First-principles data

We ran r²SCAN on a Si vacancy near the interface of HfO2/SiO2 on Si0.75Ge0.25(001) strained to Si (7.3 Å into the Si0.75Ge0.25 from interface 4, the lower (001) face of Si0.75Ge0.25 against SiO2, at a site bonded to 1 Ge + 3 Si) (remark: one site in one model; shallow levels aren't counted; a nearby site is lower; a lower state of another sort isn't counted; includes a wider rearrangement of the stack) and found that its charge state with minimum formation energy at the Si₀.₇₅Ge₀.₂₅ VBM is 0.00 e and its q(EF = E_CBM), Si₀.₇₅Ge₀.₂₅ is -2 e.
When an O atom (bonded to 1 In and 3 Zn; 2.84 Å from the defect) at an O vacancy (charge 0; the missing O was bonded to 1 In and 3 Zn; nearest metals Zn at 1.5 Å, In at 1.9 Å, Zn at 2.3 Å, Zn at 2.5 Å and Zn at 3.7 Å) in amorphous In-Ga-Zn oxide (In:Ga:Zn = 2:1:2) is calculated with LAK on r2SCAN geometries (remark: such values missed their lab check; a learned potential made the glass), the C_Q(¹⁷O) is 4.46 MHz.
When the Rh(111) surface step CH₃CH(CH₃)OH(a) → CH₃CH(CH₂)OH(a) + H(a) (1.9 MeCp/nm² preadsorbed) (slab cell with a surface area of 1.57 nm²) is calculated with harmonic transition-state theory on rev-vdW-DF2 (remark: this method missed its lab check on clean surfaces' barriers; may be too fast, as any rise to the separated fragments isn't counted), the log10 of the rate constant of the forward reaction in s⁻¹ at 200 °C is 6.0, the log10 of the rate constant of the forward reaction in s⁻¹ at 300 °C is 7.1 and the log10 of the rate constant of the forward reaction in s⁻¹ at 400 °C is 7.9.
When aqueous [La(C6H4O2)(OH)(H2O)4] (distorted pentagonal bipyramidal, singlet, ligand bound by 2 phenolic O; ligand, in any protonation state: catecholate) is calculated with ωB97M-V/SMD//B3LYP-D4 with no outer waters, the intrinsic atomic orbital (IAO) charge of the La atom is 1.65 e, the IAO charge on the catecholate ligand is -1.41 e, the IAO charge on the hydroxide ligand is -0.59 e, the mean IAO partial charge on the H₂O ligands is 0.09 e and the intrinsic atomic orbital (IAO) charge of the most positive hydrogen is 0.425 e.
We ran optB88-vdW//rev-vdW-DF2 on the reaction CoH(PF3)4* → Co(PF3)4* + H* on Co/Si-terminated CoSi(100) precovered with 2.6 PF3 per nm² (1.56 nm² cell) (remark: the same calculation in rev-vdW-DF2 missed its lab check on clean surfaces' barriers) and found that its activation energy from the adsorbed reactant is 0.62 eV and its transition-state energy relative to the gas-phase reactant is -0.50 eV.
We ran HISS on Pd incorporated on the Ti sublattice (Pd_Ti) in rutile (TiO₂) (total magnetic moment 1 μB for q = +1 and 0 μB for q = 0) (remark: the same atoms are lower as another defect; depends on the cell's size; from an extrapolated curve; such barriers missed their lab check, and real ones can be far lower) and found that its non-radiative electron-capture barrier by Marcus theory, starting from charge state +1 is 0.94 eV.
We ran transition-state theory on rev-vdW-DF2//r2SCAN+rVV10 on the reaction N-H* + ZnEt2 → N-ZnEt* + C2H6 (first ligand exchange) on aminated monoclinic HfO2(001), with 3.8 bridging NH2 and 3.8 bridging OH per nm² (A_cell = 1.06 nm²) (remark: r2SCAN+rVV10 missed its lab check on barriers) and found that its log10 of the pseudo-first-order rate constant (s⁻¹) for reaction of a free site with the gas at 1 Torr and 100 °C is -6.0, its log10 of the pseudo-first-order rate constant (s⁻¹) for reaction of a free site with the gas at 1 Torr and 200 °C is -4.5, its log10 of the pseudo-first-order rate constant (s⁻¹) for reaction of a free site with the gas at 1 Torr and 300 °C is -3.5, its log10 of the pseudo-first-order rate constant (s⁻¹) for reaction of a free site with the gas at 1 Torr and 400 °C is -2.8, its log_10 k(100 °C) for barrier crossing by the adsorbed reactant (k in s⁻¹) is -3.6 and its log_10 k(200 °C) for barrier crossing by the adsorbed reactant (k in s⁻¹) is 0.1.
When gaseous Rh((CH3)3CNH)Cl2 is calculated with ωB97M-V//ωB97X-D3(BJ) (remark: a ground state's spin is unsure), the ground-state spin multiplicity is 3.